Computed values

We ran PBE on Na2Au2PbGe (Cm) and found that its density of electronic states g(E) within roughly 0.4 eV on either side of the Fermi level is 0.289 states/eV per atom.

When a sheet of BiTeCl (No. 186) (2L) is calculated with PBE+D3(BJ) (remark: doubtful), the ionization potential (IP) is 6.85 eV.

When AgW2 (No. 164) is calculated with LDA (remark: doubtful: it includes the strain energy of another functional's geometry), the formation energy per atom is 0.56 eV atom⁻¹.

We ran PBEsol on YLaP2O8 (No. 119) and found that its average high-frequency dielectric constant is 3.387, its n_∞ (orientational average) is 1.840 and its n_e − n_o is 0.114.

We ran HSE06 on a sheet of AlS and found that its ionization potential (IP) is 6.62 eV.

When the neutral C self-interstitial in MoSiC2 (No. 156) (supercell of 32 atoms) is calculated with rev-vdW-DF2, the density of electronic states g(E) within roughly 0.4 eV on either side of the Fermi level is 0.341 states/eV per atom.

When In4AsP2N (P-42m) is calculated with LDA, the calculated bandgap energy is 0.00 eV.

When Co-site Fe in CsCl-type CoSi (substituted fraction x = 1/16) is calculated with rSCAN (remark: doubtful: it includes the strain energy of another functional's geometry), the substitution energy is -0.17 eV.

We ran RPBE on Li2ClI (11-20) (No. 166) (8.0 Å thick film) and found that its conduction band minimum below the vacuum level is 1.59 eV.

We ran PBEsol on NiPtFe2 (110) (No. 47) (4.2 Å thick film) (remark: doubtful) and found that its density of electronic states g(E) within roughly 0.2 eV on either side of the Fermi level is 1.220 states/eV per atom.

We ran MACE-MPA-0 (machine-learned potential) on V (110) (No. 229) (8.4 Å thick film) and found that its surface energy σ is 2.48 J m⁻². As measured, V (bcc, Im-3m) has a mean surface energy of 2.5 J/m².

When a (100) film of ZrHfSi2 (roughly 11 angstroms thick, using the ordered phase's crystallographic axes, outermost zirconium atoms replaced by titanium) is calculated with PBEsol, the density of electronic states g(E) within roughly 0.2 eV on either side of the Fermi level is 0.590 states/eV per atom.